DD-r2SCANH predicts that Cd<sub>2</sub>SiS<sub>4</sub> [I-42m] has a calculated minimum direct band gap of 4.372 eV.
r2SCAN meta-GGA predicts that RuCo2NiSi8 [P4/mmm] has a mean atomic volume of 13.2 A^3/atom.
HSE06 hybrid DFT predicts that MnIn<sub>2</sub> [P4/mmm] (remark: without LO-TO splitting) has a top zone-centre optical mode of 208 cm-1.
PET-OMat-S+D3(BJ) (machine-learned potential) predicts that Al<sub>2</sub>S<sub>3</sub> [I4<sub>1</sub>md] has a formation energy of -1.11 eV atom⁻¹. Experimentally, Al2S3 (P61) has a formation enthalpy of -172.9 kcal/mol (298 K, combustion microbomb calorimetry).
HSE06 hybrid DFT gives Ta<sub>2</sub>GeC [P6<sub>3</sub>/mmc] (remark: without LO-TO splitting) a top zone-centre optical mode of 662 cm-1.
DFT (PBEsol) predicts that TbNbSi [P4/nmm] has a formation energy of -0.65 eV atom⁻¹.
HSE06 hybrid DFT gives MgV<sub>4</sub>GaC<sub>2</sub> [P-6m2] a calculated energy band gap of 0.00 eV.
DFT (PBEsol) gives HfZr<sub>2</sub>In<sub>9</sub> [Fmmm] a v<sub>L</sub> (polycrystal) of 4.275 km s⁻¹, a polycrystalline transverse sound velocity of 2.496 km s⁻¹ and a θ<sub>D</sub>^el of 295.5 K.
vdW-DF-C09 predicts that Rb2TeCl2Br4 [I4/m] has a lowest Γ-point phonon frequency excluding acoustic modes (imaginary reported as negative) of -27.85 cm-1.
DFT (PBEsol) gives ordered Mg<sub>0.5</sub>Zn<sub>0.5</sub>Se [I-42d] an electron band mass of 0.14 m0.
PET-OMat-S (machine-learned potential) predicts that Rb3KS2 [P-4m2] has a stiffness matrix element C44 of 5.56 GPa, a ν (Hill average) of 0.307, a v<sub>L</sub> (polycrystal) of 3.162 km s⁻¹, a polycrystalline transverse sound velocity of 1.669 km s⁻¹ and a θ<sub>D</sub>^el of 164.1 K.
DFT (PBEsol) gives Mg<sub>2</sub>WPt<sub>3</sub> [P4/mmm] a mean atomic volume of 15.3 A^3/atom.
DFT (PBEsol) gives V<sub>2</sub>CuPd<sub>5</sub> [I4/mmm] a formation energy of -0.21 eV atom⁻¹.
r2SCAN meta-GGA gives Bi12SnO20 [I23] a formation energy of -1.32 eV atom⁻¹.
DFT (PBEsol) predicts that ordered ZnGa<sub>1.5</sub>Al<sub>0.5</sub>O<sub>4</sub> [R-3m] has a formation energy of -2.06 eV atom⁻¹.
r2SCAN meta-GGA gives MgPd<sub>2</sub> [Fd-3m] a mass density of 7.780 g cm⁻³, a mean nearest-neighbour distance of 2.766 Å, an a of 7.398 Å and a mean distance between the palladium site and the 6 closest atoms of 2.616 Å.